1. C32H20N4 (P-1): r²SCAN+rVV10 stiffness coefficient c11 21.8 GPa, stiffness coefficient c12 11.9 GPa, stiffness coefficient c13 14.5 GPa, stiffness coefficient c22 21.5 GPa, stiffness coefficient c23 12.4 GPa, stiffness coefficient c33 19.0 GPa
2. ZnAg2Ba2 (No. 12): DFT (r2SCAN) stiffness coefficient c11 36.6 GPa, stiffness coefficient c12 20.8 GPa, stiffness coefficient c13 19.8 GPa, stiffness coefficient c22 45.1 GPa, stiffness coefficient c23 21.8 GPa, stiffness coefficient c33 40.2 GPa
3. ScAgBaTe3 (No. 11): r²SCAN+rVV10 stiffness coefficient c44 24.7 GPa, stiffness coefficient c55 15.4 GPa, stiffness coefficient c66 35.5 GPa, stiffness coefficient c15 -7.2 GPa, stiffness coefficient c25 -1.7 GPa, stiffness coefficient c35 4.3 GPa
4. Mo2TeSeS2 (P3m1): r²SCAN+rVV10 stiffness coefficient c11 188 GPa, stiffness coefficient c12 55.4 GPa, stiffness coefficient c13 11.4 GPa, stiffness coefficient c33 50.2 GPa, stiffness coefficient c44 15.6 GPa, stiffness coefficient c14 -0.1 GPa
5. CrRbP2Se3S4 (No. 5): r²SCAN+rVV10 stiffness coefficient c11 72.0 GPa, stiffness coefficient c12 16.0 GPa, stiffness coefficient c13 11.1 GPa, stiffness coefficient c22 51.7 GPa, stiffness coefficient c23 8.9 GPa, stiffness coefficient c33 28.2 GPa
6. Al2Ag5La (No. 71): DFT (r2SCAN) stiffness coefficient c11 98.5 GPa, stiffness coefficient c12 65.7 GPa, stiffness coefficient c13 68.0 GPa, stiffness coefficient c22 142 GPa, stiffness coefficient c23 61.7 GPa, stiffness coefficient c33 114 GPa
7. CaSiO3 (No. 11): DFT (r2SCAN) stiffness coefficient c46 5.1 GPa
8. CrB (No. 62): DFT (r2SCAN) stiffness coefficient c44 226 GPa, stiffness coefficient c55 160 GPa, stiffness coefficient c66 267 GPa
9. SrCaPd2Zn (Imm2): DFT (r2SCAN) stiffness coefficient c11 109 GPa, stiffness coefficient c12 58.1 GPa, stiffness coefficient c13 38.5 GPa, stiffness coefficient c22 107 GPa, stiffness coefficient c23 32.7 GPa, stiffness coefficient c33 89.1 GPa
10. GdBCO (Cu3GdBa2O7): DFT (r2SCAN) stiffness coefficient c44 59.0 GPa, stiffness coefficient c55 47.9 GPa, stiffness coefficient c66 93.2 GPa
11. RbB3N2H12 (No. 14): DFT (r2SCAN) stiffness coefficient c46 -0.8 GPa
12. Zn3AgMg2 (No. 166): DFT (r2SCAN) stiffness coefficient c11 148 GPa, stiffness coefficient c12 41.9 GPa, stiffness coefficient c13 44.4 GPa, stiffness coefficient c33 164 GPa, stiffness coefficient c44 49.1 GPa, stiffness coefficient c14 12.2 GPa